Simulation summary

PBE0@PBE run on Ga2Al2GeO8 (space group #12), neutral Ga on the Al site (Ga_Al), supercell size: 26 atoms finished: calculated largest energy gap near the Fermi level = 5.579 eV, calculated HOMO-LUMO energy gap ΔE_HL = 5.579 eV
PET-OMAD-S (machine-learned potential) run on (10-10) 3R-CuInO2 surface, d_slab = 3.9 Å finished: surface energy γ = 1.30 J m⁻²
MEAM (force field) run on (110) TiN surface, d_slab = 9.0 Å finished: surface energy γ = 3.25 J m⁻²
LDA run on (11-20) rhombohedral Al4C3 surface, d_slab = 6.6 Å finished: calculated min. direct gap = 1.674 eV
SevenNet-l3i5 (machine-learned potential) run on HfTi2N3 (space group #164) finished: c44 = 152.8 GPa
GGA-PBEsol run on (10-10) C14 ZrOs2 surface, d_slab = 4.5 Å finished: density of states within about 0.2 eV of the Fermi energy = 1.253 states/eV per atom
LDA run on CaMnSi (space group #129), Al dopant on a Si site (Al_Si), 25% Al substitution finished: density of states within about 0.4 eV of the Fermi energy = 0.816 states/eV per atom, electron spin polarization in an energy window around E_F = -29.09 %, net μ_spin per cell = 7.661 μB, largest atomic spin magnetic moment = 1.893 μB
r²SCAN run on (10-10) YTaC2 surface (space group #166), d_slab = 4.7 Å finished: surface energy γ = 3.45 J m⁻²
LDA run on PtSeTe (space group #8), Br dopant on a Te site (Br_Te) (site 1 of 3), 1 of 9 replaced finished: density of states within about 0.4 eV of the Fermi energy = 0.377 states/eV per atom
GGA-PBE run on BiSbTe3, neutral Bi on the Te site (Bi_Te) (next to 1 Bi and 2 Sb) in a sheet, supercell size: 20 atoms (remark: doubtful) finished: E_vac − E_F = 5.10 eV
mBJ run on α-quartz GeO2 (space group #154), N dopant on an O site (N_O), 16.7% N substitution finished: net μ_spin per cell = 1 μB, largest atomic spin magnetic moment = 0.615 μB
HSE run on ordered Hg0.25Zn0.75S0.75Se0.25 (space group #156), Au dopant on a Hg site (Au_Hg), 1 of 4 replaced finished: calculated largest energy gap near the Fermi level = 0.887 eV, calculated HOMO-LUMO energy gap ΔE_HL = 0.000 eV
GGA-PBE run on In4SbAs3 (space group P-43m) (remark: doubtful: the k-mesh, or the interpolation on it, may be too coarse) finished: Debye temperature from elastic constants = 192.7 K
LDA run on (100) NiZnGa4 surface (space group #12), d_slab = 10.0 Å (remark: doubtful: it includes the strain energy of another functional's geometry) finished: surface energy γ = 1.03 J m⁻²
GGA-PBEsol run on orthorhombic NiGe (space group Pnma), (100) surface, 10.6 Å film finished: surface energy γ = 2.02 J m⁻²
GGA-PBE run on Ag2CS3 (space group #36) finished: density ρ = 4.389 g/cm3, average nearest-neighbor distance = 1.985 Å, lattice constant a = 10.91 Å, b-axis lattice constant = 5.857 Å, c = 7.674 Å, average distance between C and its 4 nearest neighbours = 2.122 Å
HSE run on (110) zincblende HfC surface (space group #216), d_slab = 14.3 Å finished: calculated band gap = 0.82 eV
GGA-PBE run on bcc Sb finished: bulk modulus K = 62 GPa [experimental value: Sb (R-3m): bulk modulus 38.3 GPa (298 K)]
PW91 run on (100) Si3C surface (space group #31), d_slab = 5.0 Å finished: E_vac − E_F = 4.56 eV
GGA-PBEsol run on BaNi2Al9 (space group #191) finished: density ρ = 3.897 g/cm3, average nearest-neighbor distance = 2.523 Å, lattice constant a = 7.893 Å, c = 3.930 Å, average distance between Ni and its 9 nearest neighbours = 2.467 Å [experimental value: density 3.8 g/cm³ (single crystal, measured density), a = 7.93, c = 3.96 Å (single crystal, X-ray diffraction)]
GGA-PBE run on (001) Ge-III surface, H-terminated 3.6 Å slab finished: electron affinity χ = 3.06 eV
GGA-PBEsol run on YNi2B2C (space group I4/mmm), (100) surface, 5.3 Å film finished: average nearest-neighbor distance = 1.819 Å, geometric slab thickness excluding atomic radii = 3.707 Å, shortest interatomic distance = 1.451 Å
GGA-PBEsol run on (110) SrCaPBr surface (space group #123), d_slab = 9.2 Å finished: average nearest-neighbor distance = 2.921 Å, geometric slab thickness excluding atomic radii = 6.245 Å, shortest interatomic distance = 2.917 Å
optB88-vdW run on TaGe2 (space group P6222), (0001) surface, 6.8 Å film finished: density of states within about 0.2 eV of the Fermi energy = 0.952 states/eV per atom